GGA-PBE predicts that the (100) FePtNi surface (space group Imm2, #44) (5.4 Å film) has a net spin moment of 1.41 Bohr magnetons per atom. GGA-PBE predicts that Al2In2PAs3 (space group Pmm2) has a mean bond length at the Al site for 4-fold coordination of 2.479 Å.